tetragonal aluminum vanadate (AlVO$_{4}$) (space group I$\bar{4}$m2), Pb$_\text{Al}$, substituted fraction x = 1/5 / PBE / cell spin magnetic moment: 0.966 μB / maximum local spin moment: 0.139 μB
tetragonal TaHfC$_{2}$ (space group P4/mmm) / MACE-MPA-0 (machine-learned potential) / formation enthalpy: -0.87 eV atom⁻¹
orthorhombic Ni$_{2}$Co$_{2}$Zr$_{3}$Si$_{5}$ (space group Pmm2), Fe$_\text{Co}$ (next to 6 Si and 2 Zr), substituted fraction x = 1/4 / PBE / substitutional energy: 0.39 eV
Si2CGe (space group R3m) / revPBE+D3(BJ) / density of states within about 0.2 eV of the Fermi energy: 0.230 states/eV per atom / ⟨v$_{F}$⟩: 8.376 10⁵ m/s
trigonal ordered Sn$_{0.5}$Ge$_{0.5}$ (11$\bar{2}$0) surface (space group P3m1), d$_{slab}$ = 6.5 Å, hydrogen termination / PBE / electron affinity: 3.55 eV
AlZr$_{2}$C MAX phase / LDA / formation enthalpy: -0.71 eV atom⁻¹
manganese aluminum boride MAB phase, Pb$_\text{Al}$, 10% Pb-doped / RPBE / density of states within about 0.4 eV of the Fermi energy: 0.564 states/eV per atom / DOS spin polarization near E$_{F}$: 15.19 % / cell spin magnetic moment: 8.268 μB / maximum local spin moment: 0.580 μB
WMoS3Te (space group P3m1), neutral W vacancy (next to 6 S), 36-atom cell, from the pure elements / SevenNet-0+D3(BJ) (machine-learned potential) (remark: doubtful) / E$_{f}$: 4.39 eV
trigonal ordered Ga$_{0.5}$Al$_{0.5}$B$_{2}$N$_{3}$ (space group P3m1), Ge$_\text{Al}$, substituted fraction x = 1/4 / PBE / lattice parameter along the a axis: 2.761 Å / lattice constant c: 13.99 Å / average distance from the dopant site to its 4 nearest neighbors: 1.922 Å / per-atom volume change ΔV/V$_{0}$: 0.720 %
trigonal ZnMnSe$_{2}$ (space group P$\bar{3}$m1) / MACE-MPA-0 (machine-learned potential) / cell volume per atom: 19.9 Å³ per atom
orthorhombic PtCoGeSi (space group Pmc2$_{1}$) / PBEsol / formation enthalpy: -0.55 eV atom⁻¹
LiAlH4 (space group P-43m), (110) surface, 11.3 Å film / PBEsol / E$_{surf}$: 0.16 J m-2
brucite-type H$_{2}$ZnO$_{2}$, 2D sheet, 2-layer slab / revPBE+D3(BJ) / calculated band-gap energy: 2.58 eV
trigonal ordered MoS$_{0.5}$Se$_{1.5}$ (space group P3m1), P$_\text{S}$ (site 2 of 2), substituted fraction x = 1/6 / PBE+D3(BJ) (remark: doubtful) / cell spin magnetic moment: 0.318 μB / maximum local spin moment: 0.046 μB
Mg6P3BrCl2 (space group R32) / PBE / formation enthalpy: -0.84 eV atom⁻¹
WZ indium arsenide (11$\bar{2}$0) surface, thickness t = 6.4 Å / r2SCAN / electron affinity: 4.11 eV; vs measured: InAs (phase not stated): electron affinity = 4.9 eV (vacuum-cleaved surface)